Simulation summary

| crystal | symmetry | functional | result |
|---|---|---|---|
| AgTiPS5 | P-1, no. 2 | r2SCAN+rVV10 | hole mass (at 8° from [1−10]) 2.7 m_e; hole mass (at 10° from [110]) 5.0 m_e; hole mass (normal to the ab plane) 23 m_e |
| UHSeS | R3m, no. 160 | r2SCAN+rVV10 | hole mass (in the ab plane) 3.5 m_e |
| SrZrO3 | Imma, no. 74 | r²SCAN | hole mass (along c) 1.9 m_e; hole mass (along a) 2.0 m_e; hole mass (along b) 5.7 m_e |
| Rb2GdYTe4 | P-3m1 | r2SCAN+rVV10 | hole mass (in the ab plane) 0.46 m_e |
| Li2Cd(CO3)2 | R-3, no. 148 | r2SCAN+rVV10 | hole mass (in the ab plane) 2.3 m_e; hole mass (along c) 5.2 m_e |
| MoSeS | P-6m2, no. 187 | r2SCAN+rVV10 | hole mass (in the ab plane) 0.76 m_e; hole mass (along c) 1.0 m_e |
| CsPdCr2O8 | P-3, no. 147 | r²SCAN | hole mass (in the ab plane) 3.5 m_e |
| YbCoO3 | Pnma | r2SCAN+U | hole mass (along b) 3.4 m_e; hole mass (along a) 4.2 m_e; hole mass (along c) 5.7 m_e |